Calculated properties

the reaction H2* → 2 H* on Mo(321) precovered with 5.4 SiCl per nm², 1.11 nm² cell; harmonic transition-state theory on RPBE//rev-vdW-DF2 (remark: an adsorbed state may be short-lived; it may split as it lands; the layer is metastable); log10 of the forward rate coefficient in s⁻¹ at 200 °C: 11.9; log10 of the forward rate coefficient in s⁻¹ at 300 °C: 12.1; log10 of the forward rate coefficient in s⁻¹ at 400 °C: 12.2
the reaction CH2CHC* → CHCHC* + H* on Al-terminated Al3Ti(110); harmonic transition-state theory on RPBE//rev-vdW-DF2; log10 of the forward rate coefficient in s⁻¹ at 200 °C: 0.2; log10 of the forward rate coefficient in s⁻¹ at 300 °C: 2.6; log10 of the forward rate coefficient in s⁻¹ at 400 °C: 4.2; log10 of the reverse rate coefficient in s⁻¹ per surface site at 300 °C, for unit coverages of the reacting species: 5.4
elementary step Mo(NH2)F5* → Mo(NH2)F4* + F* on β-Mo2N(001) (Mo/N termination); harmonic transition-state theory on rev-vdW-DF2 (remark: this method missed its lab check on barriers); log10 of the forward rate coefficient in s⁻¹ at 200 °C: 9.8; log10 of the forward rate coefficient in s⁻¹ at 300 °C: 10.2; log10 of the forward rate coefficient in s⁻¹ at 400 °C: 10.5; log10 of the reverse rate coefficient in s⁻¹ per surface site at 300 °C, for unit coverages of the reacting species: -8.5
H transfer from adsorbed cyclo[CH2CH2CHCHCH] to the Rh(111) surface to form adsorbed cyclopentadiene; harmonic transition-state theory on RPBE//rev-vdW-DF2 (remark: the saddle is mainly another motion than the bond's breaking); log10 of the forward rate coefficient in s⁻¹ at 200 °C: 8.9; log10 of the forward rate coefficient in s⁻¹ at 300 °C: 9.6; log10 of the forward rate coefficient in s⁻¹ at 400 °C: 10.0; log10 of the reverse rate coefficient in s⁻¹ per surface site at 300 °C, for unit coverages of the reacting species: 6.8
splitting of surface-bound Ta(HF)(NH) into surface-bound Ta(NH) and HF on the nitrogen-terminated (10-11) face of the epsilon phase of TaN; harmonic transition-state theory on RPBE//rev-vdW-DF2 (remark: the barrier may be far too high, as the path may not begin at the reactant's lowest pose; only an estimate, as no saddle converged; a reactant or product has no intact minimum; further bonds break past the saddle); log10 of the forward rate coefficient in s⁻¹ at 200 °C: 8.6; log10 of the forward rate coefficient in s⁻¹ at 300 °C: 9.5; log10 of the forward rate coefficient in s⁻¹ at 400 °C: 10.2
loss of one H atom from adsorbed CH2CHCHCH to the Ru(0001) surface, leaving CHCHCHCH* and H*; harmonic transition-state theory on rev-vdW-DF2 (remark: this method missed its lab check on barriers); log10 of the forward rate coefficient in s⁻¹ at 200 °C: 10.6; log10 of the forward rate coefficient in s⁻¹ at 300 °C: 10.9; log10 of the forward rate coefficient in s⁻¹ at 400 °C: 11.2; log10 of the reverse rate coefficient in s⁻¹ per surface site at 300 °C, for unit coverages of the reacting species: 6.0
surface reaction CH2NH2* → CHNH2* + H* on the Al-terminated γ-TiAl(110) surface; harmonic transition-state theory on optB88-vdW//rev-vdW-DF2 (remark: the same calculation in rev-vdW-DF2 missed its lab check on barriers); log10 of the forward rate coefficient in s⁻¹ at 200 °C: 3.8; log10 of the forward rate coefficient in s⁻¹ at 300 °C: 5.4; log10 of the forward rate coefficient in s⁻¹ at 400 °C: 6.5; log10 of the reverse rate coefficient in s⁻¹ per surface site at 300 °C, for unit coverages of the reacting species: 3.8
the reaction MoO2Cl2* → MoO2Cl* + Cl* on Si-terminated tetragonal MoSi2(112) precovered with 8.1 Cl per nm², 1.24 nm² cell; harmonic transition-state theory on optB88-vdW//rev-vdW-DF2 (remark: the same calculation in rev-vdW-DF2 missed its lab check on clean surfaces' barriers; the surface itself rearranges; the layer rearranges into a higher form than its reference, and a lower one may exist; it may split as it lands; the layer has a lower arrangement that the search missed; may include a further rebuilding of the surface; no saddle was found on the path; may be too fast, as any rise to the separated fragments isn't counted); log10 of the forward rate coefficient in s⁻¹ at 200 °C: 9.2; log10 of the forward rate coefficient in s⁻¹ at 300 °C: 10.0; log10 of the forward rate coefficient in s⁻¹ at 400 °C: 10.6
the reaction Al(N(CH3)2)3Br* → Al(N(CH3)2)2Br* + N(CH3)2* on Al/Sc-terminated Al3Sc(111); harmonic transition-state theory on r2SCAN+rVV10//rev-vdW-DF2 (remark: the same calculation in rev-vdW-DF2 missed its lab check on barriers); log10 of the forward rate coefficient in s⁻¹ at 200 °C: 7.6; log10 of the forward rate coefficient in s⁻¹ at 300 °C: 8.6; log10 of the forward rate coefficient in s⁻¹ at 400 °C: 9.4; log10 of the reverse rate coefficient in s⁻¹ per surface site at 300 °C, for unit coverages of the reacting species: 6.0
elementary step *CH3CH2CH3 → *CH3CH2CH2 + *H on the Si/Ti-terminated (131) facet of TiSi2 (C54 structure, a < b < c); harmonic transition-state theory on rev-vdW-DF2 (remark: this method missed its lab check on barriers; the barrier may be too low, as DFT didn't follow the whole path); log10 of the forward rate coefficient in s⁻¹ at 200 °C: 4.3; log10 of the forward rate coefficient in s⁻¹ at 300 °C: 5.6; log10 of the forward rate coefficient in s⁻¹ at 400 °C: 6.5; log10 of the reverse rate coefficient in s⁻¹ per surface site at 300 °C, for unit coverages of the reacting species: 8.1; common logarithm of the reaction probability per molecule striking the surface from the gas at 300 °C: -4.5
surface reaction SiBrN(CH3)2* → N(CH3)2* + SiBr* on the Si termination of TiSi(210) indexed with b < c < a; harmonic transition-state theory on r2SCAN+rVV10//rev-vdW-DF2 (remark: the same calculation in rev-vdW-DF2 missed its lab check on barriers); log10 of the forward rate coefficient in s⁻¹ at 200 °C: 2.7; log10 of the forward rate coefficient in s⁻¹ at 300 °C: 4.7; log10 of the forward rate coefficient in s⁻¹ at 400 °C: 6.0; log10 of the reverse rate coefficient in s⁻¹ per surface site at 300 °C, for unit coverages of the reacting species: 9.7
loss of one H atom from adsorbed CHCHCHCCHCHO to the Ir(111) surface, leaving CHCHCHCCHCO* and H*; harmonic transition-state theory on optB88-vdW//rev-vdW-DF2 (remark: the same calculation in rev-vdW-DF2 missed its lab check on barriers); log10 of the forward rate coefficient in s⁻¹ at 200 °C: 10.9; log10 of the forward rate coefficient in s⁻¹ at 300 °C: 11.2; log10 of the forward rate coefficient in s⁻¹ at 400 °C: 11.5; log10 of the reverse rate coefficient in s⁻¹ per surface site at 300 °C, for unit coverages of the reacting species: 6.9
the reaction cyclo[CH2CH2CH2CH2CH2]* → cyclo[CH2CH2CH2CH2CH]* + H* on Si-terminated Mo3Si(110); harmonic transition-state theory on optB88-vdW//rev-vdW-DF2 (remark: the same calculation in rev-vdW-DF2 missed its lab check on barriers; the barrier may be too low, as DFT didn't follow the whole path); log10 of the forward rate coefficient in s⁻¹ at 200 °C: 0.6; log10 of the forward rate coefficient in s⁻¹ at 300 °C: 2.5; log10 of the forward rate coefficient in s⁻¹ at 400 °C: 3.8; log10 of the reverse rate coefficient in s⁻¹ per surface site at 300 °C, for unit coverages of the reacting species: 5.1; common logarithm of the reaction probability per molecule striking the surface from the gas at 300 °C: -8.8
reaction hfac* → CF2C(O)CHC(CF3)O* + F* on Al-terminated θ-CuAl2(001), hfac: hexafluoroacetylacetonate; harmonic transition-state theory on r2SCAN+rVV10//rev-vdW-DF2 (remark: the same calculation in rev-vdW-DF2 missed its lab check on barriers; the surface itself rearranges); log10 of the forward rate coefficient in s⁻¹ at 200 °C: 10.4; log10 of the forward rate coefficient in s⁻¹ at 300 °C: 10.9; log10 of the forward rate coefficient in s⁻¹ at 400 °C: 11.3
reaction Ni(acac)2* → Ni(acac)* + acac* on Al/Ni-terminated NiAl(110) precovered with 1.8 acac per nm², 1.64 nm² cell, acac: acetylacetonate; harmonic transition-state theory on rev-vdW-DF2 (remark: this method missed its lab check on clean surfaces' barriers; DFT didn't follow the whole path; may be too fast, as any rise to the separated fragments isn't counted); log10 of the forward rate coefficient in s⁻¹ at 200 °C: 7.8; log10 of the forward rate coefficient in s⁻¹ at 300 °C: 8.7; log10 of the forward rate coefficient in s⁻¹ at 400 °C: 9.3; log10 of the reactive sticking probability at 300 °C, assuming no blocking by the layer: 0.0
reaction Co(acac)2* → Co(acac)* + acac* on Si-terminated CoSi2(111), acac: acetylacetonate; harmonic transition-state theory on RPBE//rev-vdW-DF2 (remark: DFT didn't follow the whole path; the reactant is unbound in this method, so this means little); log10 of the forward rate coefficient in s⁻¹ at 200 °C: 10.7; log10 of the forward rate coefficient in s⁻¹ at 300 °C: 11.3; log10 of the forward rate coefficient in s⁻¹ at 400 °C: 11.8